DFT results

1. Cs2Zn3N2S (P21/m): r2SCAN meta-GGA volume 26.6 A^3/atom
2. CsAuTeO5 (C2/m): r2SCAN meta-GGA volume 23.9 A^3/atom
3. copper(I) borate (R-3c, No. 167): r2SCAN meta-GGA volume 11.7 A^3/atom
4. CoNiBi₂O₆ (I4mm, No. 107): r²SCAN+U volume 12.6 A^3/atom
5. Fe₄K₃S₆ (C2/m, No. 12): DFT (PBEsol) volume 19.9 A^3/atom
6. AlCdPS (Pmn2₁, No. 31): r²SCANh volume 22.4 A^3/atom
7. Ta₆K₄O₁₇ (Cmmm, No. 65): r2SCAN meta-GGA volume 13.2 A^3/atom
8. ScSn2 (I41/amd): r2SCAN meta-GGA volume 23.5 A^3/atom